Calculated properties

tungsten silicide in I4/mmm, C at a vacancy trap on the Si sublattice
functional: r2SCAN+rVV10 on rescaled r2SCAN geometries
remark: not checked against measurements
log10 of the vacancy-to-host-atom ratio at which half of the carbon is trapped at 100 °C: -41.6
log10 of the vacancy-to-host-atom ratio at which half of the carbon is trapped at 400 °C: -23.1
log10 of the vacancy-to-host-atom ratio at which half of the carbon is trapped at 800 °C: -14.5

NbSi2 in P6222, C trapped at a vacancy of Nb
functional: PBEsol on rescaled r2SCAN geometries
remark: not checked against measurements
log10 of the vacancy-to-host-atom ratio at which half of the carbon is trapped at 100 °C: -12.8
log10 of the vacancy-to-host-atom ratio at which half of the carbon is trapped at 400 °C: -7.5
log10 of the vacancy-to-host-atom ratio at which half of the carbon is trapped at 800 °C: -5.1

Ta$_4$N$_3$ in I4/mmm, C at a vacancy trap on the N sublattice, energetically preferred site on the N sublattice
functional: DFT-r2SCAN
remark: not checked against measurements
log10 of the vacancy-to-host-atom ratio at which half of the carbon is trapped at 100 °C: -9.2
log10 of the vacancy-to-host-atom ratio at which half of the carbon is trapped at 400 °C: -5.5
log10 of the vacancy-to-host-atom ratio at which half of the carbon is trapped at 800 °C: -3.7